crystal & space group & theory & remark & calculated bandgap energy [eV] \\
\hline
NaSmP$_2$S$_6$ & P2$_1$/c, monoclinic & r²SCAN+D4 & 4f levels left out & 3.14 \\
Co2SiO4 & Pnma & MS2 & - & 1.59 \\